Computed values

hexagonal HfFeP [P-62m] was studied in r²SCAN, where its modulus of elasticity in shear equals 111 GPa, its E equals 278 GPa, its Poisson's ratio equals 0.25, its D_calc equals 10.5 g/cm3, its modulus of hydrostatic compression equals 185 GPa and its universal anisotropy factor AU equals 0.26.